Computed values

orthorhombic TaIrB3 (No. 63) | r2SCAN | formation energy -0.48 eV atom⁻¹
rhombohedral Sc4Zr3O12 (No. 146) | HSE06 | formation energy -3.66 eV atom⁻¹